Calculated properties

crystal & space group & case & functional & remark & result \\
\hline
ordered In₀.₅Al₀.₅Sb & #160 & - & PBE & - & theoretical density 4.815 g/cm3; average nearest-neighbor distance 2.740 Å; a 4.545 Å; unit cell dimension c 22.29 Å; mean interatomic distance between antimony and its 4 nearest neighbouring atoms 2.785 Å \\
Ga3Sb2As & P-4m2 & - & PBEsol & - & E_form -0.16 eV per atom \\
Ce₂TeI₂ & - & sheet & PBE+D3(BJ) & - & a 4.353 Å; average nearest-neighbor distance 3.148 Å; thickness between the outermost atoms 7.665 Å \\
SrLaGe₄ & #191 & 2/2 SL & r2SCAN & - & density of states within about 0.4 eV of the Fermi energy 0.463 states/eV per atom \\
ordered Si₀.₅Ge₀.₅C₃ & #115 & 2/2 SL & PET-MAD-S 1.6 (machine-learned potential) & - & atomic volume 8.3 Å³ per atom \\
ordered Cd₀.₂₅Hg₀.₂₅Zn₀.₅Se & #156 & 1/1 SL & PBE+D4 & doubtful: it includes the strain energy of another functional's geometry & E_form -0.49 eV per atom \\
CoO₂ & - & sheet, parallel bilayer, O-on-O stacking & LDA & - & total magnetic moment per atom 0.28 μB/atom \\
CsSnClBr₂ & #123 & - & r2SCAN & - & theoretical density 3.907 g/cm3; average nearest-neighbor distance 3.085 Å; a 5.857 Å; unit cell dimension c 5.536 Å; mean interatomic distance between bromine and its 2 nearest neighbouring atoms 2.929 Å \\